First-principles data

Q: What does r2SCAN-D4//ωB97X-D3(BJ) give for the gas-phase ion-pair formation e⁻ + HfCl4(NMe3) → HfCl4⁻ + NMe3⁺ + e⁻ (remark: not checked against measurements)?
A: The thermochemical onset at 0 K is 7.33 eV.

Q: What does LAK on r2SCAN geometries give for an O atom (bonded to 1 In, 1 Ga and 1 Zn; 3.92 Å from the defect) at interstitial H (charge +1; as a hydroxyl; nearest metals Zn at 2.4 Å, In at 2.5 Å, In at 2.7 Å, In at 2.7 Å and Zn at 3.6 Å) in low-density a-InGaZnO4 model with ρ = 5.24 g·cm⁻³ (remark: such values missed their lab check; a learned potential made the glass)?
A: The nuclear quadrupole coupling constant C_Q of ¹⁷O is 4.41 MHz.

Task: estimate the r2SCAN on HSE06 geometries result for Fe(Ti) in rutile titanium dioxide in P42/mnm (spin-3/2 center with charge +1 and roughly C_2v symmetry) (remark: this charge is never the stable one; the ground state is unsure).
Answer: integrated spin density summed over all Fe sites 2.49 electrons, integrated spin density summed over all O sites 0.51 electrons and integrated spin density summed over all Ti sites 0.01 electrons

Q: What does ωB97X-D3(BJ) give for the bimolecular gas-phase insertion step SiCl2 + InCl3 → In(SiCl3)Cl2?
A: The In–Cl bond distance (reacting bond, first reactant) is 2.28 Å, the Mayer bond order (MBO) of the reactive In–Cl bond in the first reactant is 1.06 and the Hirshfeld stockholder charge of the first reactant's indium atom is 0.67 e.